First-principles data

r²SCAN gives a lanthanum substitutional on zirconium in tetragonal ZrO$_{2}$ (space group P4$_{2}$/nmc) a La displacement from the ideal lattice site, charge state +1 of 0.07 Å.